First-principles data

LAK on r²SCAN geometries predicts that an O atom (bonded to 4 Zn; to 1 In and 3 Zn without the defect; 2.07 Å from the defect) at an O vacancy (charge +2; the missing O was bonded to 1 In and 2 Zn; nearest metals Zn at 1.9 Å, Zn at 2.3 Å, In at 2.4 Å, Zn at 3.3 Å and In at 3.3 Å) in a-InGaZnO4 model prepared by cooling at 270 K/ps (remark: such values missed their lab check; a learned potential made the glass) has a ¹⁷O NMR quadrupolar coupling parameter C_Q of 2.95 MHz.

r²SCAN predicts that an O atom (bonded to 2 In, 1 Ga and 1 Zn; 3.04 Å from the defect) at interstitial H (charge +1; as a hydroxyl; nearest metals Zn at 2.2 Å, In at 2.5 Å, In at 2.6 Å, In at 2.7 Å and In at 2.9 Å) in non-crystalline In–Ga–Zn oxide with [In]:[Ga]:[Zn] = 10:1:1 (remark: such values missed their lab check; a learned potential made the glass) has a ¹⁷O NMR quadrupolar coupling parameter C_Q of -2.45 MHz and a ηQ of 0.86.

r²SCAN gives an O atom (bonded to 2 Ga and 1 Zn; 3.00 Å from the defect) at an O vacancy (charge 0; the missing O was bonded to 2 In and 1 Ga; nearest metals Ga at 1.6 Å, In at 1.7 Å, In at 2.2 Å, Zn at 3.8 Å and In at 3.9 Å) in non-crystalline In–Ga–Zn oxide with [In]:[Ga]:[Zn] = 2:1:1 (remark: such values missed their lab check; a learned potential made the glass; the sign means little, as η is near 1) a ¹⁷O NMR quadrupolar coupling parameter C_Q of 4.74 MHz and a ηQ of 0.91.

r²SCAN gives an O atom (bonded to 3 Ga; 2.68 Å from the defect) at interstitial H (charge -1; as a hydroxyl; nearest metals Ga at 2.5 Å, Ga at 2.5 Å, Ga at 2.6 Å, Ga at 2.7 Å and Ga at 2.7 Å) in amorphous Ga2O3 (remark: such values missed their lab check; a learned potential made the glass; metals trap two of the electrons, and in HSE06 such forms are almost never as stable as charge +1; includes a lasting rearrangement of the glass) a ¹⁷O NMR quadrupolar coupling parameter C_Q of 5.47 MHz and a ηQ of 0.56.

LAK on r²SCAN geometries predicts that an O atom (bonded to 1 In and 3 Ga; 3.89 Å from the defect) at interstitial H (charge +1; as a hydroxyl; nearest metals Ga at 2.4 Å, Ga at 2.6 Å, In at 2.7 Å, Ga at 2.9 Å and Ga at 3.6 Å) in amorphous In-Ga-O with In:Ga = 1:5 (remark: such values missed their lab check; a learned potential made the glass) has a ¹⁷O NMR quadrupolar coupling parameter C_Q of -2.51 MHz.

r²SCAN with semicore states predicts that an O atom (bonded to 2 In and 2 Zn at 1.99 to 2.18 Å) (the lower in coupling of 2 such) in amorphous In-Zn-O with In:Zn = 1:3 (defect-free, quenched sample 3) (remark: such values missed their lab check; a learned potential made the glass) has a ¹⁷O NMR quadrupolar coupling parameter C_Q of -1.88 MHz.

LAK on r²SCAN geometries gives an O atom (bonded to 2 In and 1 Zn at 1.96 to 2.23 Å) in non-crystalline In–Ga–Zn oxide with [In]:[Ga]:[Zn] = 3:1:1 (defect-free, quenched sample 3) (remark: such values missed their lab check; a learned potential made the glass; the sign means little, as η is near 1) a ¹⁷O NMR quadrupolar coupling parameter C_Q of 4.69 MHz.

r²SCAN predicts that an O atom (bonded to 2 In, 1 Ga and 1 Zn at 1.93 to 2.20 Å) in non-crystalline In–Ga–Zn oxide with [In]:[Ga]:[Zn] = 5:1:6 (defect-free, quenched sample 1) (remark: such values missed their lab check; a learned potential made the glass) has a ¹⁷O NMR quadrupolar coupling parameter C_Q of 1.84 MHz and a ηQ of 0.87.

HSE06 on r²SCAN geometries predicts that an O atom (bonded to 4 In; to 3 In without the defect; 2.96 Å from the defect) at an O vacancy (charge +2; the missing O was bonded to 4 In; nearest metals In at 2.1 Å, In at 2.2 Å, In at 2.3 Å, In at 2.7 Å and In at 3.5 Å) in amorphous In2O3 (remark: such values missed their lab check; a learned potential made the glass; the structure isn't a minimum in HSE06; includes a lasting rearrangement of the glass) has a ¹⁷O NMR quadrupolar coupling parameter C_Q of 3.41 MHz.

HSE06 on r²SCAN geometries gives an O atom (bonded to 1 Ga and 2 Zn; 3.94 Å from the defect) at an O vacancy holding one H (charge -1; as H on metal; the missing O was bonded to 1 In, 1 Ga and 2 Zn; nearest metals Zn at 2.1 Å, In at 2.3 Å, Zn at 2.3 Å, Ga at 2.5 Å and Ga at 3.4 Å) in non-crystalline In–Ga–Zn oxide with [In]:[Ga]:[Zn] = 1:1:2 (remark: such values missed their lab check; a learned potential made the glass; metals trap two of the electrons, and in HSE06 such forms are almost never as stable as charge +1; includes a lasting rearrangement of the glass) a ¹⁷O NMR quadrupolar coupling parameter C_Q of 5.59 MHz.

r²SCAN gives an O atom (bonded to 1 In, 1 Ga and 2 Zn; 2.55 Å from the defect) at interstitial H (charge -1; as H on metal; nearest metals Zn at 1.7 Å, Ga at 1.9 Å, Ga at 2.5 Å, Ga at 2.8 Å and Zn at 3.1 Å) in non-crystalline In–Ga–Zn oxide with [In]:[Ga]:[Zn] = 1:2:1 (remark: such values missed their lab check; a learned potential made the glass; usually not the lowest form at this charge; includes a lasting rearrangement of the glass) a ¹⁷O NMR quadrupolar coupling parameter C_Q of 1.07 MHz and a ηQ of 0.31.